First-principles data

Calculations on a neutral Al-on-Cu antisite (next to 2 Al and 10 Cu) in Cu7Al (space group Fm-3m) (32-atom cell) with DFT-LDA yield a density of states N(E) averaged over approximately E_F ± 0.4 eV of 0.293 states/eV per atom.

Calculations on a neutral vanadium antisite on the tungsten site (site 2 of 2) in V2W3N5 (space group P-6m2) (40-atom cell) with HSE yield a density of states N(E) averaged over approximately E_F ± 0.4 eV of 0.332 states/eV per atom.

With r²SCAN, we obtain for Ta8BP3 (space group P422) a density of states N(E) averaged over approximately E_F ± 0.4 eV of 0.492 states/eV per atom and a formation energy referenced to the I4/mcm phases of Ta2B and Ta2P of -24.24 meV atom⁻¹.

With HSE, we obtain for TaMo4CN4 (space group P3m1) a density of states N(E) averaged over approximately E_F ± 0.4 eV of 0.321 states/eV per atom.

Calculations on a neutral tin antisite on the tellurium site (SnTe) (next to 1 Sn and 2 Zr) in ZrSnTe4 (space group Imma) (24-atom cell) with r²SCAN+SOC yield a density of states N(E) averaged over approximately E_F ± 0.4 eV of 0.370 states/eV per atom.

Calculations on the neutral zinc self-interstitial (Zn_{i}) in LaAg9Zn3 (space group P-1) (26-atom cell) with vdW-DF-cx yield a density of states N(E) averaged over approximately E_F ± 0.4 eV of 0.377 states/eV per atom.

With DFT-LDA, we obtain for Hf3TiIn (space group Cmcm) a density of states N(E) averaged over approximately E_F ± 0.4 eV of 1.042 states/eV per atom.

With HSE, we obtain for a substitutional silicon impurity at the carbon site (SiC) in TiTaC2 (space group I41/amd) (1 in 16) a density of states N(E) averaged over approximately E_F ± 0.4 eV of 0.232 states/eV per atom.

With GGA-PBEsol, we obtain for NaNi2In2 (space group P-1) a density of states N(E) averaged over approximately E_F ± 0.4 eV of 0.609 states/eV per atom, a Hill shear modulus of 19.76 GPa, a Hill-averaged Young's modulus of 53.32 GPa, a Poisson's ratio from the Hill-averaged bulk and shear moduli of 0.349, a longitudinal wave speed c_L in a polycrystal of 3.679 km/s and a polycrystalline shear wave velocity of 1.770 km/s.

Calculations on a substitutional mercury impurity at the indium site (HgIn) (12-fold site) in LaFeIn5 (space group P4/mmm) (1 in 20) with r²SCAN+rVV10 (remark: not the ground state) yield a density of states N(E) averaged over approximately E_F ± 0.4 eV of 0.519 states/eV per atom, a near-E_F spin polarization of -20.71 %, a cell spin magnetic moment of 8.281 Bohr magnetons and a maximum spin magnetic moment on a single atom of 2.501 Bohr magnetons.

With GGA-PBEsol, we obtain for LuSc3Ni2Ga2 (space group I4mm) a density of states N(E) averaged over approximately E_F ± 0.4 eV of 0.616 states/eV per atom and a formation energy referenced to the P4/mmm phases of Sc2NiGa and Lu2NiGa of 4.513 meV atom⁻¹.

Calculations on Co3NiAs3S5 (space group R3) with GGA-PBEsol yield a density of states N(E) averaged over approximately E_F ± 0.4 eV of 0.541 states/eV per atom.

Calculations on a neutral gallium vacancy (VGa) in Co3Ga3Ge (space group R-3m) (28-atom cell) with r²SCAN yield a density of states N(E) averaged over approximately E_F ± 0.4 eV of 0.425 states/eV per atom, a near-E_F spin polarization of 15.00 %, a cell spin magnetic moment of 5.558 Bohr magnetons and a maximum spin magnetic moment on a single atom of 0.550 Bohr magnetons.

Calculations on a substitutional cadmium impurity at the gallium site (CdGa) in La2Ag3GaAl4 (space group P-4m2) (1 in 4) with GGA-PBEsol yield a density of states N(E) averaged over approximately E_F ± 0.4 eV of 0.499 states/eV per atom.

Calculations on a neutral Au-on-Ni antisite in Ni2AuAgSn4 (space group C2/m) (32-atom cell) with optB88-vdW yield a density of states N(E) averaged over approximately E_F ± 0.4 eV of 0.427 states/eV per atom.

Calculations on Y3Au7Ga4 (space group P-1) with GGA-PBEsol yield a density of states N(E) averaged over approximately E_F ± 0.4 eV of 0.482 states/eV per atom.

With GGA-PBEsol, we obtain for the neutral magnesium self-interstitial (Mg_{i}) in Mg5In2Ga (space group C2/m) (32-atom cell) a density of states N(E) averaged over approximately E_F ± 0.4 eV of 0.361 states/eV per atom.

Calculations on Ti5Sn3 (space group P63/mcm) with LAK yield a density of states N(E) averaged over approximately E_F ± 0.4 eV of 0.781 states/eV per atom.

Calculations on WAs4 (space group C2/c) with r²SCAN+SOC yield a density of states N(E) averaged over approximately E_F ± 0.4 eV of 0.249 states/eV per atom.

With HSE, we obtain for Zr6FeAl2 (space group P-62m) a density of states N(E) averaged over approximately E_F ± 0.4 eV of 0.800 states/eV per atom.

With r²SCAN, we obtain for BaCaMg4Au6 (space group I4/mmm) a density of states N(E) averaged over approximately E_F ± 0.4 eV of 0.396 states/eV per atom and a formation energy referenced to the P4/mmm phases of CaMg2Au3 and BaMg2Au3 of 30.67 meV atom⁻¹.

Calculations on MgZr3 (space group Pmmn) with DFT-LDA yield a density of states N(E) averaged over approximately E_F ± 0.4 eV of 1.114 states/eV per atom.

With GGA-PBEsol, we obtain for ordered Mo0.5W0.5Ni4 (space group P2/m) a density of states N(E) averaged over approximately E_F ± 0.4 eV of 1.445 states/eV per atom, a near-E_F spin polarization of -37.59 %, a Hill shear modulus of 60.74 GPa, a Hill-averaged Young's modulus of 167.4 GPa, a highest zone-center phonon frequency of the computed cell of 310.1 1/cm and a maximum spin magnetic moment on a single atom of 0.567 Bohr magnetons.

With HSE, we obtain for a substitutional zirconium impurity at the hafnium site (ZrHf) (site 1 of 2) in Hf2TaNb3N6 (space group P3m1) (1 in 8) a density of states N(E) averaged over approximately E_F ± 0.4 eV of 0.184 states/eV per atom.